## Ac₂GeF₈ (space group C2, No. 5)
DFT-r2SCAN results
electron effective mass me* at 22° from the (001) normal: 2.0 m_0
conduction-band effective mass along b: 2.3 m_0
effective electron mass at 5° to the [10−1] direction: 3.0 m_0

## AgMgZnF6 (space group C2/c)
DFT-r2SCAN results
electron DOS effective mass: 12 m_0
effective conduction band density of states (300 K): 1.1e+21 cm⁻³
separation between the lowest conduction band and the next one of the same spin: 0.00 eV
effective mass of a hole (m*h): 4.0 m_0
density of states effective mass of holes: 3.7 m_0
Nv at room temperature: 1.8e+20 cm⁻³

## CsKLiI₃ (space group Cmcm, No. 63)
r2SCAN+rVV10 results
energy above hull (E_hull): 16 meV atom⁻¹
atomisation energy per atom: 2.88 eV per atom
theoretical density: 3.65 g/cm³
heat of formation with spin-orbit effects included: -1.591 eV per atom

## Ta₂Sn (space group I4/mmm, No. 139)
DFT-r2SCAN results
ε′(633 nm): 7.0
optical dielectric constant (imaginary part, 633 nm): 23

## EuZnSb2 (space group P4/nmm)
r2SCAN+rVV10 results
EFG Vzz (Eu): 2.04 ×10²¹ V/m²
asymmetry parameter of the electric field gradient at Eu: 0.00
magnitude of CQ(Eu): 44.6 MHz
frequency of the uppermost Eu NQR line: 13.4 MHz
EFG Vzz (Zn): -1.51 ×10²¹ V/m²
asymmetry parameter of the electric field gradient at Zn: 0.00

## ScAgInSn (space group Pmmm, No. 47)
DFT-r2SCAN results
unscreened free-carrier plasma energy ħω_p: 5.39 eV
smallest principal value of unscreened ħω_p: 4.95 eV
lowest plasmon excitation energy: 12.85 eV
plasmonic quality factor −ε1/ε2 at 633 nm: 0.40
αs (opaque sample): 37 %
T_vis of a 10 nm film: 21 %

## LaY₂MgN (space group P4/mmm, No. 123)
DFT-r2SCAN results
Drude plasma energy ħΩ_p: 2.99 eV
r.m.s. Fermi speed: 3.38 ×10⁵ m/s
resistivity–mean free path product (ρλ): 19.5 ×10⁻¹⁶ Ω m²
minimum unscreened plasma frequency: 2.83 eV
highest plasma frequency ωp in any direction: 3.29 eV
electrical resistivity times electron mean free path (ρ·λ) for transport along the best axis: 15.6 ×10⁻¹⁶ Ω m²

## Ba₃Y₂O₅Cl₂ (space group I4/mmm, No. 139)
DFT-r2SCAN results
stiffness coefficient c11: 136 GPa
stiffness coefficient c12: 72.9 GPa
stiffness coefficient c13: 37.0 GPa
stiffness coefficient c33: 99.5 GPa
stiffness coefficient c44: 25.0 GPa
stiffness coefficient c66: 58.7 GPa